Q: What does r2SCAN+rVV10 give for the reaction SiH3Cl → SiH3* + Cl* on amorphous HfO2 with 6.7 OH per 100 Å² of surface (supercell area of 1.19 nm²) (remark: this method missed its lab check on barriers; a lower path may exist; an adduct forms first, over the path's highest saddle; one patch of a glass that a learned potential made)?
A: The activation barrier (from the adsorbed state) is 0.08 eV, the transition-state energy (relative to the separated reactants, after an earlier step) is -0.60 eV and the transition-state energy of an earlier step on adsorption (relative to the separated reactants) is -0.34 eV.

Task: estimate the RPBE//r2SCAN+rVV10 result for the reaction C9H22NO3Si* → C9H21NO3Si + H* at a full inhibitor layer of (3-aminopropyl)triethoxysilane (bound by APTES → SiC9H22NO3* + ½ H2; 1.3 per nm²) on bare Ru(0001) (1.57 nm² cell) (remark: r2SCAN+rVV10 missed its lab check on layers' densities and losses).
Answer: activation barrier 0.59 eV, reaction energy (to the adsorbed products) -0.19 eV, reaction energy (to the separated products) -0.62 eV and desorption energy of the gaseous product -0.43 eV